* substitutional nitrogen impurity (N_O) in amorphous In-Ga-Zn-O of composition In:Ga:Zn = 2:3:1, for E_F at the conduction band minimum and ½N2 and ½O2 reservoirs, at the oxygen site formerly bound to gallium at 1.83 and 1.87 Å and indium at 2.16 Å: HSE06 (remark: a learned potential made the glass; not checked against measurements, and a related check on crystals missed; one site in one model) E_f (q = +1) 5.95 eV, E_f (q = -1) 3.67 eV
* cyclo[CH(O)CHCHCHCH] adsorbed on W(110): RPBE//rev-vdW-DF2 (remark: the same calculation in rev-vdW-DF2 missed its lab check) formation energy taking H2O(g), CH4(g) and H2(g) as reference states 5.41 eV
* CF3CO on I/Rh(111) at an I precoverage of 4.0 atoms/nm², surface cell area 1.01 nm²: rev-vdW-DF2 (remark: this method missed its lab check on clean surfaces) formation energy relative to H2O(g), CH4(g), HF(g) and H2(g) 3.78 eV, change in adsorbate binding energy from the clean surface (positive = weakened, negative = strengthened) 0.16 eV
* substitutional fluorine impurity (F_O) in amorphous In-Ga-Zn-O of composition In:Ga:Zn = 4:1:1, O site with Zn–O = 1.96 Å and In–O = 2.09, 2.14, 2.20 Å before defect formation, E_F = E_CBM, chemical potentials from ½F2 and ½O2: HISS (remark: a learned potential made the glass; not checked against measurements; one site in one model) E_f (q = +1) -0.92 eV
* CF2C(O)CC(CF3)O adsorbate on the aluminum-terminated (001) face of θ-CuAl2: rev-vdW-DF2 (remark: this method missed its lab check) formation energy relative to H2O(g), CH4(g), HF(g) and H2(g) 7.41 eV
* a-In-Ga-Zn-O (In:Ga:Zn = 5:1:6) containing an O_i defect, at a site where it rests at charge 0 as a peroxide ion, with O bonded to Ga at 1.88 Å, In at 2.37 Å, and O bonded to Zn at 2.01 Å, Zn at 2.12 Å, In at 2.36 Å, Fermi level at the conduction band minimum, against ½O2: HSE06 (remark: a learned potential made the glass; not checked against measurements, and a related check on crystals missed; one site in one model) E_f (q = 0) 1.40 eV
* F on O's site in amorphous InGaZnO4 of low density (5.53 g/cm³), mean over sites, Fermi level at the conduction band minimum, against ½F2 and ½O2: HISS (remark: a learned potential made the glass; not checked against measurements; some of its traps are shallow in r2SCAN, and may ionise in a larger cell) E_f (q = -1) -0.03 eV
* adsorbed Al(CH3)Br on the Al-terminated γ-TiAl(110) surface: r²SCAN+rVV10//rev-vdW-DF2 (remark: the same calculation in rev-vdW-DF2 missed its lab check; the slab's lower magnetic state isn't used) E_f (vs. Al(s), HBr(g), CH4(g), H2(g)) -1.88 eV
* atomic H adsorbed on Al/Ni-terminated NiAl(110) precovered with 6.4 Al(CH3) per nm², 0.94 nm² cell: optB88-vdW//rev-vdW-DF2 (remark: the same calculation in rev-vdW-DF2 missed its lab check on clean surfaces) formation energy with H2(g) as the reference state -0.01 eV, change in adsorbate binding energy from the clean surface (positive = weakened, negative = strengthened) 0.23 eV
* CHCHCCHO/Ru(10-15): r²SCAN+rVV10//rev-vdW-DF2 (remark: the same calculation in rev-vdW-DF2 missed its lab check) formation energy taking CH4(g), H2O(g) and H2(g) as reference states 3.44 eV
* F_i in amorphous Ga2O3, fluoride site in the -1 state, F bound to 2 Ga (2.07, 2.18 Å), E_F at the CB edge, ref. ½F2: HSE06 (relaxed in HSE06) (remark: a learned potential made the glass; not checked against measurements; one site in one model) E_f (q = -1) -3.52 eV
* Rh(CH2CHCH2)(CO) adsorbed on Al/Rh-terminated RhAl(110): RPBE//rev-vdW-DF2 (remark: the same calculation in rev-vdW-DF2 missed its lab check) E_f (vs. Rh(s), CH4(g), H2O(g), H2(g)) 4.54 eV